gaseous Cl2O, name: dichlorine monoxide / G0W0@ωB97X-D3(BJ)//ωB97X-D3(BJ) / binding energy of occupied level 7 (counted from the highest, with levels of like energy grouped) 17.8 eV
gaseous SnMe2(SiH3), name: dimethyl(silyl)tin / G0W0@ωB97X-D3(BJ)//ωB97X-D3(BJ) (remark: not checked against measurements) / binding energy of occupied level 7 (counted from the highest, with levels of like energy grouped) 13.9 eV / binding energy of occupied level 8 (counted from the highest, with levels of like energy grouped) 14.2 eV / binding energy of occupied level 9 (counted from the highest, with levels of like energy grouped) 14.3 eV / binding energy of occupied level 10 (counted from the highest, with levels of like energy grouped) 14.9 eV / binding energy of occupied level 11 (counted from the highest, with levels of like energy grouped) 17.8 eV / binding energy of occupied level 12 (counted from the highest, with levels of like energy grouped) 22.0 eV
gaseous Ir(allyl)(CO)2, name: (allyl)dicarbonyliridium / G0W0@ωB97X-D3(BJ)//ωB97X-D3(BJ) (remark: not checked against measurements) / binding energy of occupied level 7 (counted from the highest, with levels of like energy grouped) 15.2 eV / binding energy of occupied level 8 (counted from the highest, with levels of like energy grouped) 15.5 eV / binding energy of occupied level 9 (counted from the highest, with levels of like energy grouped) 15.8 eV / binding energy of occupied level 10 (counted from the highest, with levels of like energy grouped) 16.1 eV / binding energy of occupied level 11 (counted from the highest, with levels of like energy grouped) 17.0 eV / binding energy of occupied level 12 (counted from the highest, with levels of like energy grouped) 18.7 eV
gaseous BHFCl, name: chlorofluoroborane / G0W0@ωB97X-D3(BJ)//ωB97X-D3(BJ) / binding energy of occupied level 7 (counted from the highest, with levels of like energy grouped) 20.0 eV
gaseous CrO2(OEt)2, name: diethoxodioxochromium / G0W0@ωB97X-D3(BJ)//ωB97X-D3(BJ) (remark: not checked against measurements) / binding energy of occupied level 7 (counted from the highest, with levels of like energy grouped) 13.8 eV / binding energy of occupied level 8 (counted from the highest, with levels of like energy grouped) 14.0 eV / binding energy of occupied level 9 (counted from the highest, with levels of like energy grouped) 14.1 eV / binding energy of occupied level 10 (counted from the highest, with levels of like energy grouped) 14.4 eV / binding energy of occupied level 11 (counted from the highest, with levels of like energy grouped) 14.7 eV / binding energy of occupied level 12 (counted from the highest, with levels of like energy grouped) 15.0 eV
gaseous AlMeI, name: iodo(methyl)aluminium / G0W0@ωB97X-D3(BJ)//ωB97X-D3(BJ) (remark: not checked against measurements) / binding energy of occupied level 7 (counted from the highest, with levels of like energy grouped) 13.5 eV / binding energy of occupied level 8 (counted from the highest, with levels of like energy grouped) 14.4 eV / binding energy of occupied level 9 (counted from the highest, with levels of like energy grouped) 21.0 eV / binding energy of occupied level 10 (counted from the highest, with levels of like energy grouped) 22.1 eV
gaseous TaClBr4, name: tetrabromochlorotantalum / G0W0@ωB97X-D3(BJ)//ωB97X-D3(BJ) (remark: not checked against measurements) / binding energy of occupied level 7 (counted from the highest, with levels of like energy grouped) 13.1 eV / binding energy of occupied level 8 (counted from the highest, with levels of like energy grouped) 13.2 eV / binding energy of occupied level 9 (counted from the highest, with levels of like energy grouped) 13.6 eV / binding energy of occupied level 10 (counted from the highest, with levels of like energy grouped) 14.4 eV / binding energy of occupied level 11 (counted from the highest, with levels of like energy grouped) 23.9 eV / binding energy of occupied level 12 (counted from the highest, with levels of like energy grouped) 24.5 eV
gaseous FeBr2(CO), name: dibromo(carbonyl)iron / G0W0@ωB97X-D3(BJ)//ωB97X-D3(BJ) (remark: not checked against measurements) / binding energy of occupied level 7 (counted from the highest, with levels of like energy grouped) 11.4 eV / binding energy of occupied level 8 (counted from the highest, with levels of like energy grouped) 11.5 eV / binding energy of occupied level 9 (counted from the highest, with levels of like energy grouped) 12.4 eV / binding energy of occupied level 10 (counted from the highest, with levels of like energy grouped) 12.6 eV / binding energy of occupied level 11 (counted from the highest, with levels of like energy grouped) 13.3 eV / binding energy of occupied level 12 (counted from the highest, with levels of like energy grouped) 14.2 eV